Calculated properties

sanmartinite (ZnWO₄), under uniaxial strain of +1.2% in the [001] direction by r²SCAN -> longest W bond length in the first coordination shell 2.139 Å, average transverse strain -0.420 %